Computed values

a 3-atom Fe cluster on Rh(111), lowest flat-lying form
functional: PBEsol
minimum Fe–Fe distance within the cluster: 2.42 Å
nearest-neighbour distance to surface Rh: 2.42 Å
net atomic charge summed over the cluster, Bader method: 0.99 e
net spin magnetisation of the cluster by Hirshfeld partitioning: 9.3 μB
E_adh, frozen free-cluster reference (positive = bound): 9.23 eV